| Formula | Symmetry | Case | expt. | Theory | Remark | Result |
|---|---|---|---|---|---|---|
| MnFePd3Ni3 | Pmmm | [010] axis strained uniaxially by +1.6% | - | DFT (LDA) | - | density of states within about 0.2 eV of the Fermi level 0.764 states/eV per atom; spin polarisation near the Fermi level -36.86 %; largest spin moment on one atom 3.608 μB |
| Li2BiNbO6 | R3 | - | - | WC | - | calculated smallest direct gap 1.533 eV |
| WMo3Se6Te2 | P3m1 | - | - | DFT (r2SCAN) | doubtful: it includes the strain energy of another functional's geometry | formation energy -0.57 eV/atom |
| Al2NP | P-3m1 | - | - | DFT (LDA) | - | volume 11.4 Å³/atom |
| W5GeSi2 | Ima2 | - | - | PET-MAD-S 1.6 (machine-learned potential) | - | volume 14.5 Å³/atom |
| tungsten disulfide (WS2) | - | sheet, +1% equibiaxial in-plane strain | - | hybrid DFT (HSE06) | - | electron affinity 3.99 eV |
| BST50 (BaSrTi2O6) | Amm2 | [100] axis strained uniaxially by -0.5% | - | DFT (PBEsol) | - | volume 12.3 Å³/atom |
| LiBiCr4O8 | I-4m2 | +1.2% uniaxial strain along [100] | - | DFT (PBEsol) | doubtful | hole mass (harmonic mean over directions) 1.934 m_e |
| MgSn2O3 | - | sheet | - | DFT (PBE) | - | mean electron effective mass 0.89 m_e |
| In2Ga4ScAlSe12 | P1 | ε_biax = +1.5% in the (010) plane, all other strains zero | - | PBEsol0 | - | calculated smallest direct gap 1.931 eV |
| TiTaSe2Te2 | Pm | - | - | MACE-MPA-0 (machine-learned potential) | - | bulk modulus 19 GPa |
| Sn2Ge3Si3 | Pm | biaxially strained by -2.4% in the (001) plane | - | DFT (r2SCAN) | - | energy relative to the unstrained cell 14.96 meV/atom; mean in-plane stress, positive in tension -4.136 GPa |
| VPtTe4 | P2/m | - | - | DFT (LDA) | doubtful: it includes the strain energy of another functional's geometry | formation energy -0.27 eV/atom |
| Cd2SSe | P4/mmm | [001] axis strained uniaxially by -0.8% | - | MACE-MPA-0 (machine-learned potential) | - | volume 22.2 Å³/atom |
| rock-salt tantalum carbide | Fm-3m | - | formation enthalpy -142.7 kJ/mol (298.15 K) | rSCAN | - | formation energy -0.74 eV/atom |
| WMoN2 | Pmm2 | - | - | DFT (PBE) | - | lattice constant a 2.872 Å; lattice constant b 2.881 Å; lattice constant c 4.980 Å; density 12.41 g/cm³; mean distance to the nearest neighbour 2.179 Å |
| Se | P3121 | - | - | DFT (PBE) | doubtful: it relaxed to a cell whose proportions differ from the given one's by over 8% | mean electron effective mass 0.25 m_e |
| anhydrite (CaSO4) | Cmcm | +0.5% biaxial strain in the (100) plane | - | HSE06@PBE | - | calculated smallest direct gap 8.564 eV |
| cubic SrTiO3 | Pm-3m | - | - | DFT (PBE) | doubtful | hole mass (harmonic mean over directions) 1.185 m_e |
| aluminum tantalate (AlTaO4) | Cmmm | - | - | DFT (PBEsol) | - | hole mass (harmonic mean over directions) 1.569 m_e |
| W2Te3S | - | sheet, +3% equibiaxial in-plane strain | - | DFT (PBEsol) | - | energy relative to the unstrained cell 21.55 meV/atom; mean in-plane stress, positive in tension 3.376 N/m |
| zinc selenide (ZnSe) | P6_422 | - | ZnSe (sphalerite, F-43m): band gap 2.58 eV (at Γ) | HSE06@PBE | - | calculated band gap 1.35 eV |
| TiRuO4 | P-421m | -0.5% uniaxial strain along [001] | - | DFT (r2SCAN) | - | density of states within about 0.4 eV of the Fermi level 0.468 states/eV per atom |
| SnWS5 | C2 | +4.5% shear, axes [010] and [100] | - | DFT (PBEsol) | doubtful: the cells may differ in a second way, such as a distortion that only some of them made, so their differences needn't come from the stated change | calculated band gap 0.62 eV |
| TiSiO4 | C2 | - | - | DFT (r2SCAN) | doubtful: it includes the strain energy of another functional's geometry | formation energy -3.11 eV/atom |
| Pb2HfTiO6 | Pmm2 | -2% biaxial strain in the (001) plane | - | DFT (PBE) | - | volume 14.1 Å³/atom |
| AgI | Fm-3m | - | AgI (wurtzite, P63mc): band gap 2.8 eV (300 K) | AM05 | - | calculated smallest direct gap 2.444 eV |
| Ti6CN5 | C2/m | - | - | PET-OMat-S (machine-learned potential) | - | volume 9.7 Å³/atom |
| MoNbN2 | P-6m2 | [0001] axis strained uniaxially by -1.6% | - | DFT (PBE) | - | mean transverse strain 0.382 % |
| Hf2ZrMoN4 | P4mm | at 6 GPa | - | DFT (PBEsol) | - | density of states within about 0.2 eV of the Fermi level 0.440 states/eV per atom |
| Mo2SSeTe2 | Cm | +2.25% shear, axes [100] and [010] | - | rVV10 | - | calculated band gap 0.52 eV |
| CdGeNP | P3m1 | - | - | DFT (LDA) | doubtful: the gap is so narrow that the bands may be inverted | mean electron effective mass 0.05 m_e |